Simulation summary

At the r²SCAN + T-matrix and Boltzmann transport level, an Y substitutional on Si (YSi) in beta-silicon carbide (N$_{defect}$ = 1e20 cm^-3, charge state -1, free-carrier scattering omitted) (remark: this method missed its lab check on dopants that give free carriers; the defect's scattering is probably a little low; may not be converged in the phonon mesh) shows a phonon thermal conductivity at 200 K of 266 W/m-K, a phonon thermal conductivity at 400 K of 163 W/m-K and a phonon thermal conductivity at 600 K of 119 W/m-K.